{"compound": "Ir growth on Ir(111) by thermal ALD with alternating (EtCp)Ir(cod) and O2 pulses", "system": "doses: 10 Pa for 2 s then 100 Pa for 10 s, with 5 s purges, cod: 1,5-cyclooctadiene", "method": "a mean-field microkinetic model on rev-vdW-DF2 (worse than guessing on published processes)", "remark": "this model missed its lab check; the model has no sink for the precursor's carbon, so any that stays limits growth; etching; that may be false, as this functional puts deposition too far uphill; the outcome rests on a by-product's vapour pressure, which is very unsure; etching may be this functional's error", "net Ir deposition per ALD cycle at 400 °C [atoms/nm²]": -5.6}
{"compound": "thermal IrSi ALD on Si-terminated IrSi(011) (cell axes b < a < c) with Ir(acac)(CO)2 as the first precursor and SiH2Cl2 as the second", "system": "doses: 10 Pa for 2 s then 100 Pa for 10 s, with 5 s purges, acac: acetylacetonate", "method": "a mean-field microkinetic model on RPBE//rev-vdW-DF2 (worse than guessing on published processes)", "remark": "this model missed its lab check; growth from the precursor alone may be false; the precursor already loosens a ligand as it lands; the model has no sink for the precursor's carbon, so any that stays limits growth; some by-products' volatility is assumed; saturation is unsure, as dense layers rebuild the surface; no growth of IrSi, with solid SiO2 favoured; that may be false, as this functional puts deposition too far uphill; not yet steady", "net Ir deposition per ALD cycle at 300 °C [atoms/nm²]": 0.11, "net Si deposition per ALD cycle at 300 °C [atoms/nm²]": 0.00}